Computed values

1. Ge$_{4}$SSe$_{2}$Te [No. 6], uniaxial strain ∥ [010]: +4.5%, transverse dimensions constant: DFT (LDA) direction-averaged hole mass m$_{h}$ (harmonic mean) 0.478 m₀
2. GeSi$_{2}$N$_{4}$ [No. 6], biaxial ε$_{∥}$ = -1.2%, (100) plane: DFT (PBE) direction-averaged hole mass m$_{h}$ (harmonic mean) 1.234 m₀, average in-plane stress (tensile positive) -5.131 GPa